Calculated properties

At the LC-ωPBE-D3(BJ)/SMD//B3LYP-D4 level, the aqueous cleavage of the B-N bond of B(NH2)(OH)-NHB(NH2)2 (a cluster model of boron nitride) by H3PO4 (3 further explicit waters, etchant at 1 mol/L, associative path) (remark: this method missed its lab check; probably overstates the barrier, as another protonated group would leave first) shows a ΔG‡ at 25 °C (maximum rise in G from the reactants or any prior minimum) of 54.3 kJ/mol and a lg(k/s⁻¹) per bond from Eyring theory at 25 °C and c(etchant) = 1 mol/L of 3.3.

According to ωB97M-V/C-PCM//B3LYP-D4, the wet-etch step in which aqueous HF₂⁻ breaks the Si-O bond of the SiO₂ cluster model Si(OH)₃-OSi(OH)₂F (3 additional explicit water molecules, 1 M etchant, associative pathway, not the lowest path found) (remark: this method missed its lab check) has a ΔG‡ at 25 °C (maximum rise in G from the reactants or any prior minimum) of 40.0 kJ/mol.

At the r²SCAN-D4/SMD//B3LYP-D4 level, the Ge–N hydrolysis step in wet etching of surface-oxidized germanium nitride by pure water (GeF₃-NH₂ cluster) (in neat water with 3 additional explicit waters, associative route) (remark: this method missed its lab check) shows a ΔG‡ at 25 °C (maximum rise in G from the reactants or any prior minimum) of 76.1 kJ/mol and a log10 of the per-bond transition state theory rate in s⁻¹ at 25 °C in pure H2O of -0.5.

According to ωB97M-V/C-PCM//B3LYP-D4, aqueous Si-Si bond cleavage of SiHF-Si by HF plus H₃O⁺, ten-atom silicon cage capped with H, edge site, as on the (100) face (cluster model) (3 extra explicit H2O, [preassociated etchant] = 1 M, associative alternative to the lowest-energy path found) (remark: this method missed its lab check; the vibrations don't confirm a saddle) has a ΔG‡ at 25 °C (maximum rise in G from the reactants or any prior minimum) of 141.1 kJ/mol.

According to DLPNO-CCSD(T)/CBS//B3LYP-D4 plus ωB97M-V/SMD solvation, the aqueous oxidation of the Si-Si bond of SiH2(OH)-SiF3 (a cluster model of silicon) by HO2⁻ (3 further explicit waters, etchant at 1 mol/L, an alternative to the lowest path found, multistep oxidation) (remark: this method missed its lab check) has a ΔG‡ at 25 °C (maximum rise in G from the reactants or any prior minimum) of 72.0 kJ/mol.

According to ωB97M-V/C-PCM//B3LYP-D4, the cleavage of the Hf–O bond by H₃PO₄ in water for the Hf(OH)₃-OHf(OH)₃ cluster model of HfO₂ (with 3 more explicit water molecules and 1 mol dm⁻³ etchant, entering group attaches to the metal first, not the most favourable route found) (remark: this method missed its lab check; the metal has fewer neighbors than in many solids, so may react far more easily than its film; the metal may hold too few waters; ωB97M-V's barriers on metals are below measured ones; forms with a further bridge, which can be much lower, were left out) has a ΔG‡ at 25 °C (maximum rise in G from the reactants or any prior minimum) of 72.0 kJ/mol.

At the PBE0-D3(BJ)/SMD//B3LYP-D4 level, Si–N bond cleavage in the silicon nitride cluster model Si(NH₂)F₂-N(SiH₃)₂ by two HF molecules in aqueous solution (3 extra explicit H2O, [preassociated etchant] = 1 M, associative alternative to the lowest-energy path found) (remark: this method missed its lab check; rough, as a constrained structure stands in for a saddle; ωB97M-V's Si-N barriers are far below those from measured etch rates) shows a ΔG‡ at 25 °C (maximum rise in G from the reactants or any prior minimum) of 41.8 kJ/mol.

At the PBE0-D3(BJ)/SMD//B3LYP-D4 level, water attack on cluster-modeled MoO₃ (MoO₂(OH)-OMoO₂OH) with Mo-O bond rupture in aqueous solution (model with 3 extra explicit waters, bond hydrolysis in pure water) (remark: this method missed its lab check; the metal has fewer neighbors than in many solids, so may react far more easily than its film; the metal may hold too few waters; ωB97M-V's barriers on metals are below measured ones; forms with a further bridge, which can be much lower, were left out) shows a ΔG‡ at 25 °C (maximum rise in G from the reactants or any prior minimum) of 26.7 kJ/mol and a log10 of the per-bond transition state theory rate in s⁻¹ at 25 °C in pure H2O of 8.1.

According to ωB97M-V/C-PCM//B3LYP-D4, the Si-Ge hydrolysis step in acidic wet etching of SiGe (modeled by the Si(OH)₃-GeH₃ cluster) with aqueous H₃O⁺ (plus 3 explicit H2O, etchant conc. 1 M, proceeding associatively) (remark: this method missed its lab check; probably too high, as the hydronium must stay beside the bond; ωB97M-V's barriers for Ge and SiGe are far above those from measured etch rates) has a ΔG‡ at 25 °C (maximum rise in G from the reactants or any prior minimum) of 141.5 kJ/mol and a lg(k/s⁻¹) per bond from Eyring theory at 25 °C and c(etchant) = 1 mol/L of -12.0.

According to LC-ωPBE-D3(BJ)/SMD//B3LYP-D4, water attack on cluster-modeled Sc₂O₃ (ScF₂(H₂O)-OSc(OH)₂(H₂O)) with Sc-O bond rupture in aqueous solution (model with 3 extra explicit waters, bond hydrolysis in pure water) (remark: this method missed its lab check; the metal has fewer neighbors than in many solids, so may react far more easily than its film; the metal may hold too few waters; ωB97M-V's barriers on metals are below measured ones; forms with a further bridge, which can be much lower, were left out) has a ΔG‡ at 25 °C (maximum rise in G from the reactants or any prior minimum) of 45.8 kJ/mol and a log10 of the per-bond transition state theory rate in s⁻¹ at 25 °C in pure H2O of 4.8.

At the LC-ωPBE-D3(BJ)/SMD//B3LYP-D4 level, the aqueous cleavage of the Si-Si bond of SiF3-SiH2PH2 (a cluster model of phosphorus-doped silicon) by F⁻ (plus 3 explicit H2O, etchant conc. 1 M, proceeding associatively) (remark: this method missed its lab check) shows a ΔG‡ at 25 °C (maximum rise in G from the reactants or any prior minimum) of 84.9 kJ/mol and a lg(k/s⁻¹) per bond from Eyring theory at 25 °C and c(etchant) = 1 mol/L of -2.1.

At the ωB97M-V/C-PCM//B3LYP-D4 level, the Si-Si bond-cleavage reaction of Si(OH)₃-SiH₂PH₂ with OH⁻ in aqueous medium (P-doped Si cluster model) (plus 3 explicit H2O, etchant conc. 1 M, proceeding associatively) (remark: this method missed its lab check) shows a ΔG‡ at 25 °C (maximum rise in G from the reactants or any prior minimum) of 50.7 kJ/mol and a lg(k/s⁻¹) per bond from Eyring theory at 25 °C and c(etchant) = 1 mol/L of 3.9.

According to ωB97M-V/C-PCM//B3LYP-D4, the aqueous cleavage of the Si-N bond of Si(NHSiH3)2(NH2)-NH2 (a cluster model of silicon nitride) by H3PO4 with H3O⁺ (3 further explicit waters, etchant at 1 mol/L, its parts already together, associative path) (remark: this method missed its lab check; ωB97M-V's Si-N barriers are far below those from measured etch rates) has a ΔG‡ at 25 °C (maximum rise in G from the reactants or any prior minimum) of 20.6 kJ/mol and a log10(k_Eyring/s⁻¹) per bond at 25 °C with 1 mol/L pre-associated etchant of 9.2.

At the LC-ωPBE-D3(BJ)/SMD//B3LYP-D4 level, the Y-O bond-breaking step in the wet etch of Y(OH)₂(H₂O)-OSi(OH)₃ (cluster model of Y silicate) by aqueous H₂O₂ (O-O bond retained) (microsolvated by 3 extra waters, 1 mol/L etchant, metal binds the entering ligand first) (remark: this method missed its lab check; the metal has fewer neighbors than in many solids, so may react far more easily than its film; the metal may hold too few waters; ωB97M-V's barriers on metals are below measured ones; forms with a further bridge, which can be much lower, were left out) shows a ΔG‡ at 25 °C (maximum rise in G from the reactants or any prior minimum) of 35.2 kJ/mol and a lg(k/s⁻¹) per bond from Eyring theory at 25 °C and c(etchant) = 1 mol/L of 6.6.

According to r²SCAN-D4/SMD//B3LYP-D4, Ge-Ge bond cleavage in GeH(GeH₃)₂-GeH₃ (a cluster model of germanium) by NH₂O⁻ in aqueous solution (direct mechanism with no adduct intermediate, 3 additional explicit waters, etchant concentration 1 mol/L) (remark: this method missed its lab check; ωB97M-V's barriers for Ge and SiGe are far above those from measured etch rates) has a ΔG‡ at 25 °C (maximum rise in G from the reactants or any prior minimum) of 118.2 kJ/mol and a lg(k/s⁻¹) per bond from Eyring theory at 25 °C and c(etchant) = 1 mol/L of -7.9.

According to PBE0-D3(BJ)/SMD//B3LYP-D4, Ge(OH)F₂-OSiH₃ + H2O (aqueous Ge–O cleavage, SiGe oxide cluster model) (3 further explicit waters, in pure water, a second alternative to the lowest path found, associative path) (remark: this method missed its lab check; rough, as a constrained structure stands in for a saddle) has a ΔG‡ at 25 °C (maximum rise in G from the reactants or any prior minimum) of 33.4 kJ/mol.

At the ωB97M-V/C-PCM//B3LYP-D4 level, the GeF₃-SnH₃ + HO₂⁻ reaction in aqueous solution (Ge–Sn bond oxidation, GeSn cluster model) (explicit solvation by 3 extra waters, 1 molar etchant, oxidation in more than one elementary step) (remark: this method missed its lab check; another path, with a much lower barrier, may be taken instead; a lower path may exist; probably too high, as this functional overestimates saddles with a long O-O bond) shows a Gibbs free energy barrier at 25 °C (largest rise from the reactants or any preceding minimum, including off-path minima) of 79.1 kJ/mol and a lg(k/s⁻¹) per bond from Eyring theory at 25 °C and c(etchant) = 1 mol/L of -1.1.

At the ωB97M-V/SMD//B3LYP-D4 level, the aqueous cleavage of the Si-H bond of Si(SiH3)3-H (a cluster model of silicon) by water (4 further explicit waters, in pure water, associative path) (remark: this method missed its lab check) shows a ΔG‡ at 25 °C (maximum rise in G from the reactants or any prior minimum) of 127.8 kJ/mol and a log10 of the per-bond transition state theory rate in s⁻¹ at 25 °C in pure H2O of -9.6.

At the ωB97M-V/C-PCM//B3LYP-D4 level, the aqueous oxidation of the Si-C bond in SiF₃-CH₂SiH₃, a cluster model of SiC or SiCO, by H₂SO₅ (microsolvated by 3 additional waters, 1 M etchant with its components preassociated, oxidation via a stepwise route) (remark: this method missed its lab check; B3LYP-D4 and ωB97M-V disagree, so the saddle may be misplaced; probably too high, as this functional overestimates saddles with a long O-O bond) shows a ΔG‡ at 25 °C (maximum rise in G from the reactants or any prior minimum) of 167.6 kJ/mol and a log10(k_Eyring/s⁻¹) per bond at 25 °C with 1 mol/L pre-associated etchant of -16.6.

According to ωB97M-V/SMD//B3LYP-D4, the aqueous cleavage of the Si-N bond of Si(OSi(OH)3)(OH)2-NHSiH3 (a cluster model of nitride with silica on it) by OH⁻ with N(CH3)4⁺ (associative mechanism, 3 additional explicit waters, preformed etchant complex at 1 mol/L) (remark: this method missed its lab check; ωB97M-V's Si-N barriers are far below those from measured etch rates) has a ΔG‡ at 25 °C (maximum rise in G from the reactants or any prior minimum) of 53.4 kJ/mol and a log10(k_Eyring/s⁻¹) per bond at 25 °C with 1 mol/L pre-associated etchant of 3.4.

According to ωB97M-V/C-PCM//B3LYP-D4, wet-chemical scission of the germanium silicate model compound GeF₃–OSi(OH)₃ at its Ge–O linkage by HF combined with H₃O⁺ in aqueous medium (associative mechanism, 3 additional explicit waters, preformed etchant complex at 1 mol/L) (remark: this method missed its lab check) has a ΔG‡ at 25 °C (maximum rise in G from the reactants or any prior minimum) of 42.8 kJ/mol and a log10(k_Eyring/s⁻¹) per bond at 25 °C with 1 mol/L pre-associated etchant of 5.3.

At the ωB97M-V/C-PCM//B3LYP-D4 level, the Si-Si bond-cleavage reaction of SiH₂(NH₂)-SiH₃ with HF₂⁻ in aqueous medium (Si-rich silicon nitride cluster model) (plus 3 explicit H2O, etchant conc. 1 M, proceeding associatively) (remark: this method missed its lab check) shows a ΔG‡ at 25 °C (maximum rise in G from the reactants or any prior minimum) of 54.1 kJ/mol and a lg(k/s⁻¹) per bond from Eyring theory at 25 °C and c(etchant) = 1 mol/L of 3.3.

At the r²SCAN-D4/SMD//B3LYP-D4 level, the breaking of the Si-N bond of the SiN_x model cluster Si(NHSiH₃)(NH₂)₂-NH₂ by the H₃PO₄/H₃O⁺ pair in water (associative mechanism, 3 additional explicit waters, preformed etchant complex at 1 mol/L) (remark: this method missed its lab check; ωB97M-V's Si-N barriers are far below those from measured etch rates) shows a Gibbs free energy barrier at 25 °C (largest rise from the reactants or any preceding minimum, including off-path minima) of 36.6 kJ/mol and a log10(k_Eyring/s⁻¹) per bond at 25 °C with 1 mol/L pre-associated etchant of 6.4.

At the PBE0-D3(BJ)/SMD//B3LYP-D4 level, the aqueous cleavage of the Si-N bond of Si(NH2)3-NHSiH3 (a cluster model of silicon nitride) by water (helped by H3PO4) (3 further explicit waters, etchant at 1 mol/L, associative path) (remark: this method missed its lab check; probably overstates the barrier, as another protonated group would leave first; a lower path may exist; ωB97M-V's Si-N barriers are far below those from measured etch rates) shows a ΔG‡ at 25 °C (maximum rise in G from the reactants or any prior minimum) of 37.0 kJ/mol and a lg(k/s⁻¹) per bond from Eyring theory at 25 °C and c(etchant) = 1 mol/L of 6.3.